r²SCAN+rVV10 predicts that the Ni (100)/Te (10-10) interface has a shortest distance across the interface of 2.42 angstrom and an interface dipole Δ of 0.582 eV.
r²SCAN+rVV10 predicts that the FeCo (110)/BaS3 (100) interface has a shortest distance across the interface of 2.16 angstrom and an interface dipole Δ of -0.527 eV.
r²SCAN+rVV10 predicts that the Al (110)/Ca3SnO (110) interface has a shortest distance across the interface of 2.65 angstrom and an interface dipole Δ of 1.89 eV.
r²SCAN+rVV10 gives P4/mmm Ba2Nb5O9(001) on I4/m Ga2Te5(121) a shortest distance across the interface of 3.43 angstrom and an interface dipole Δ of -2.67 eV.